{"formula": "Cl2GeI2", "sg": "C2/c, no. 15", "xc": "DFT-HSE06", "theoretical E_g (direct) [eV]": 3.62, "theoretical energy gap including spin-orbit interaction [eV]": 3.32}